NbNiB2 (space group Pnma), (001) surface, 12.2 Å film / r²SCAN+rVV10 / density of states within about 0.2 eV of the Fermi level: 0.498 states/eV per atom